Compound & Symmetry & Case & Method & Remark & Result \\
\hline
bare TiN(100) surface & - & reaction [C4H9S]* + MoCp2H2 → H* + [C4H9S]MoH(C5H5)2 (MoCp2H2 = bis(cyclopentadienyl)dihydridomolybdenum) at a full inhibitor layer of butanethiol (bound by BuSH → C4H9S* + ½ H2; 5.6 per nm²), less one molecule per cell,, 1.78 nm² supercell, gas pressure 10 Pa & transition-state theory on r2SCAN+rVV10 & not checked against measurements; a higher saddle may lie on the way; from a constrained structure, not a true saddle; other bonds change too; the reference layer relaxed to a lower form; with estimated vibrations & log10 k$_{r}$ (reverse reaction, k$_{r}$ in s⁻¹) at 250 °C 1.0 \\
zinc oxide & P6$_{3}$mc, no. 186 & cleavage along the (10$\bar{1}$0) plane, wurtzite phase, interplanar distance 1.87 Å at the cut, each surface terminated by Zn and O & r²SCAN & on a k-mesh that may miss the band edges & calculated E$_{g}$ (rigid opening δ = 0.15 Å) 1.21 eV; calculated E$_{g}$ (rigid opening δ = 0.3 Å) 1.17 eV; calculated E$_{g}$ (rigid opening δ = 0.45 Å) 1.13 eV; calculated E$_{g}$ (rigid opening δ = 0.6 Å) 1.08 eV; calculated E$_{g}$ (rigid opening δ = 0.8 Å) 1.01 eV; calculated E$_{g}$ (rigid opening δ = 1.05 Å) 0.92 eV \\
YCuSi & P6$_{3}$/mmc, no. 194 & r2SCAN-optimized geometry & r2SCAN with spin–orbit coupling & - & resistivity–mean free path product for transport along a, constant-λ approximation 24.6 ×10⁻¹⁶ Ω m²; resistivity–mean free path product for transport along c, constant-λ approximation 33.7 ×10⁻¹⁶ Ω m²; product of bulk resistivity and electron mean free path ρ$_{0λ}$ (constant λ, conductivity averaged over directions) 27.0 ×10⁻¹⁶ Ω m² \\
intralayer Si interstitial in free-standing monolayer MoSi$_{2}$N$_{4}$ & - & - & rev-vdW-DF2 & - & most stable charge state for E$_{F}$ at midgap 0.00 e \\